r2SCAN meta-GGA gives the (111) surface of B2 PdBe (Pm-3m) (ending in half a plane of Pd over Be) a work function of 4.69 eV.
r2SCAN+rVV10 predicts that the (0001) surface of GaS (R3m, no. 160) (terminated by S over Ga) has a mean surface energy of 0.13 J/m², a cleavage energy of 16.2 meV/Å² and a mean tensile surface stress averaged over directions of 0.1 N/m.
r2SCAN meta-GGA predicts that a randomly mixed alloy of Pd0.5Ir0.5F4 (Fdd2, no. 43) has a mean nearest neighbour distances (Pd–F) of 1.96 Å and a mean nearest neighbour distances (Ir–F) of 1.94 Å.
r2SCAN meta-GGA gives the (101) surface of CoPt (Pmma, no. 51) (terminated by Co over Pt) a work function of 4.62 eV.